With rev-vdW-DF2, we obtain for an ordered monolayer of the carboxylic acid C12H25NO2 (R-COOH → RCOO* + ½ H2, R = 11-aminoundecyl) on bare Mo(110) (3.58 molecules per nm², 1 per cell) (remark: not checked against measurements; a carboxylate has bent over, and binds through its carbon too) a reaction energy per molecule relative to the uncoated surface and gas-phase molecules (negative = favorable) of -3.34 eV and a SAM formation energy per area vs the unfunctionalized surface and gas-phase precursor (favorable when negative) of -11.9 eV/nm².
With optB88-vdW on rev-vdW-DF2 geometries, we obtain for an ordered monolayer of the thiol C8H18S (R-SH → RS* + H*, R = octyl, H* on a surface anion) on uncoated rutile-phase GeO<sub>2</sub>(110) (2.8 × 10¹⁴ molecules/cm², 1 per cell) (remark: not checked against measurements; sensitive to the slab's thickness) a reaction energy per molecule relative to the uncoated surface and gas-phase molecules (negative = favorable) of -2.36 eV.